CoPtNi in P3m1, +0.75% uniaxial strain along [11-20] | SevenNet-l3i5 (machine-learned potential) | energy relative to the unstrained cell 0.332 meV/atom | uniaxial stress, positive in tension 1.061 GPa
Hg₆S₂Se₃Te in P3m1, No. 156, +1% biaxial strain in the (0001) plane | DFT (r2SCAN) | energy relative to the unstrained cell 1.477 meV/atom | mean in-plane stress, positive in tension 0.801 GPa
CsYCdSe₃ in Cmcm, No. 63, +2% biaxial strain in the (010) plane, other dimensions held | PET-OMAD-S (machine-learned potential) | energy relative to the unstrained cell 5.545 meV/atom | mean in-plane stress, positive in tension 1.397 GPa
yttrium orthoaluminate (YAlO₃) in R3̄c, No. 167, +1.5% biaxial strain in the (0001) plane | PW91 | energy relative to the unstrained cell 6.598 meV/atom | mean in-plane stress, positive in tension 6.812 GPa
Zr₃CN in R3c, No. 161, +1% biaxial strain in the (10-10) plane | PET-OMAD-S (machine-learned potential) | energy relative to the unstrained cell 2.884 meV/atom | mean in-plane stress, positive in tension 3.196 GPa
KLi₆BiO₆ in R3̄m, No. 166, +0.5% uniaxial strain along [1-100] | PET-OMAD-S+D3(BJ) (machine-learned potential) | energy relative to the unstrained cell 0.081 meV/atom | uniaxial stress, positive in tension 0.498 GPa
lead metastannate (PbSnO₃) in Amm2, No. 38, +0.75% biaxial strain in the (010) plane | DFT (PBEsol) | energy relative to the unstrained cell 0.967 meV/atom | mean in-plane stress, positive in tension 1.781 GPa
Ni₇Au in P4/mmm, No. 123, -4.5% biaxial strain in the (001) plane | EAM (force field) | energy relative to the unstrained cell 33.24 meV/atom | mean in-plane stress, positive in tension -11.10 GPa